Calculated properties

## bilayer of MoSiGeN4 (N-Si-N-Mo-N-Ge-N from the bottom) on MoSiGeN4 (N-Ge-N-Mo-N-Si-N from the bottom) midway between AbBcBbA BaAcAaB and AbBcBbA CbBaBbC stacking, stacking notation starts at the bottom, capitals mark anions
HSE06-D3(BJ) on r2SCAN+rVV10 geometries results
remark: not checked against measurements; sensitive to the layer spacing, which this method didn't relax
energy relative to AbBcBbA BaAcAaB stacking: 60.30 meV per unit cell

## m-phase HfO₂ (P21/c) containing strontium at 3.12% and tantalum at 6.25% of all cations, fully relaxed, single Hf₂₉Ta₂SrO₆₄ SQS
LDA results
mean static permittivity (at fixed strain): 18.1
lowest principal static permittivity (at fixed strain): 14.6
middle principal static permittivity (at fixed strain): 18.9
highest principal static permittivity (at fixed strain): 20.9

## an extra Rh atom in amorphous ZrO2, charge +3, Fermi level at mid-gap, mean over cells' lowest sites
PBEsol on r2SCAN geometries results
remark: not checked against measurements; a learned potential made the glass
solution energy (against bulk Rh): 1.91 eV
solution energy (against a free Rh atom): -4.77 eV

## C (Fd-3m), Al on C's site next to Mg on C's site, charge +1, spin 1, about C3v symmetry, nucleus: C with 4 C at 1.53 to 1.54 Å, 2.39 Å from the atom with the most spin, mean of 6 alike
DD-PBE0 on HSE06 geometries results
isotropic ¹³C hyperfine coupling a: 10.8 MHz
axial ¹³C hyperfine coupling b (A∥ = a + 2b): 2.34 MHz
net spin on the atom (in its Voronoi cell): 0.033 electrons